DFT results

Q: What does DFT (r2SCAN) give for the (10-10) surface plane of Li2Ca2NdYF12 [P3] (another cut) (remark: perhaps lowered by a distortion)?
A: The surface energy σ is 1.05 J m⁻².

Task: estimate the hybrid DFT (HSE06) result for CoFe3In3SnO12 [P63mc] (remark: the magnetic order is undecided).
Answer: net magnetic moment μ 0.00 Bohr magnetons per atom

Task: estimate the r2SCAN+rVV10 result for NiTi2Te4 [P-3m1].
Answer: net magnetic moment μ 0.00 Bohr magnetons per atom

Q: What does DFT (r2SCAN) give for Ca3Fe3As5P [P-1]?
A: The density is 4.86 g/cc, the formation energy with respect to competing phases is 19 meV per atom, the energy of cohesion is 3.93 eV per atom and the total DOS at the Fermi energy is 0.02 per eV per atom.

Task: estimate the DFT (r2SCAN) result for K2NaNi3O6 [P-1].
Answer: maximum local magnetic moment 0.71 μB, magnetic polarization J 0.00 T and lowest energy among non-FM spin configurations, referenced to FM -21.8 meV per magnetic atom

Q: What does DFT (r2SCAN) give for Hf2GeO2 [Cmcm]?
A: The volume is 14.0 Å3/atom.

Q: What does r2SCAN+U give for Co3ZrO5 [Pc]?
A: The volume is 11.7 Å3/atom.

Q: What does DFT (r2SCAN) give for SrTaSO7 [Cm]?
A: The ΔEf is -2.42 eV per atom.

Task: estimate the DFT (r2SCAN) result for SrLa2ZnO5 [P4/mbm].
Answer: ΔEf -2.94 eV per atom

Task: estimate the r2SCAN+rVV10 result for Zn3AlSb3 [P-4m2].
Answer: volume 25.9 Å3/atom

Task: estimate the DFT (r2SCAN) result for La3OsO7 [Cmcm].
Answer: volume 15.0 Å3/atom

Task: estimate the G0W0@r2SCAN result for Bi2Ga4O9 [Pbam].
Answer: calculated minimum direct gap minus fundamental gap from G0W0, excluding exciton binding 0.02 eV

Q: What does HSEsol give for Ba3MgMn6Cu2As6Te2 [Imm2]?
A: The calculated minimum direct band gap is 0.48 eV, the bandgap calculated with spin–orbit coupling (SOC) is 0.48 eV, the density is 5.68 g/cc and the formation energy with respect to competing phases is 19 meV per atom.

Task: estimate the r2SCAN+U result for MnReF6 [P2/c].
Answer: density 5.30 g/cc and formation energy with respect to competing phases 25 meV per atom

Q: What does r2SCAN+rVV10 give for Zn4PF5 [P2]?
A: The density is 4.83 g/cc, the formation energy with respect to competing phases is 40 meV per atom, the energy of cohesion is 3.46 eV per atom and the total DOS at the Fermi energy is 0.03 per eV per atom.

Q: What does r2SCAN+rVV10 give for Mg2Ga2S5 [P-3m1]?
A: The net magnetic moment μ is 0.00 Bohr magnetons per atom.